Computed values

1. α-cristobalite SiO2(101) with 2.4 OSiMe3 and 2.4 OH per nm², C atom (bonded to 2 H, C and Al; C-C 1.53 Å, C-Al 1.97 Å; one of 2 alike) of intact adsorbed AlEt3, coverage 0.61 per nm²: HSE06 ΔSCF on r2SCAN+rVV10 geometries (remark: not checked against measurements; one of several forms of this termination) C 1s core-level shift vs. C bonded to 2 H, C and Al in gas-phase Al(C2H5)3 -1.86 eV